At the r2SCAN shifted to the HSE06 gap level, stannite-type Cu<sub>2</sub>FeGeSe<sub>4</sub> shows a calculated onset above band gap of 0.18 eV, an onset of direct absorption at 10 per μm of 1.66 eV, a direct absorption at 589 nm of 35 per μm and an efficiency of an ideal solar cell 0.5 μm thick by direct absorption of 27.5 %.
At the r2SCAN+rVV10 level, Br<sub>2</sub>ClY<sub>2</sub> (C2/m, #12) shows a hole mass (along b) of 4.3 m_e, a hole mass (at 2° from a) of 4.5 m_e and a hole mass (at 2° from the normal to the ab plane) of 39 m_e.
At the r2SCAN+rVV10 level, C<sub>2</sub>H<sub>4</sub>N<sub>8</sub>O<sub>2</sub>Rb<sub>2</sub> (P2<sub>1</sub>/c, #14) shows a formation energy of -0.47 eV/atom.
At the r²SCAN level, Li<sub>4</sub>Se<sub>8</sub>Sn<sub>3</sub> (R-3m, #166) shows a volume of 23.6 Å³/atom.
At the r²SCAN level, Al<sub>2</sub>CaCu<sub>4</sub>Sr (P-6m2, #187) shows a quadrupole coupling size (Ca) of 3.21 MHz, a highest NQR line (Ca) of 0.687 MHz, a field gradient Vzz (Al) of 3.87 ×10²¹ V/m², a field gradient's asymmetry (Al) of 0.00, a quadrupole coupling size (Al) of 13.7 MHz and a highest NQR line (Al) of 4.11 MHz.
At the r²SCAN level, La3ScAl8 (R3m) shows a volume of 21.4 Å³/atom.
According to r2SCAN+rVV10, C<sub>2</sub>H<sub>5</sub>NaO<sub>6</sub>P<sub>2</sub>Zn (P2<sub>1</sub>/c, #14) has an elastic constant (C11) of 85.3 GPa, an elastic constant (C12) of 21.6 GPa, an elastic constant (C13) of 22.1 GPa, an elastic constant (C22) of 59.4 GPa, an elastic constant (C23) of 25.8 GPa and an elastic constant (C33) of 52.9 GPa.
According to r²SCAN, GaMg<sub>6</sub>Pd<sub>2</sub> (Immm, #71) has a nearest neighbours (Mg–Pd) of 2.58 Å, a nearest neighbours (Pd–Ga) of 2.65 Å and a nearest neighbours (Mg–Ga) of 2.89 Å.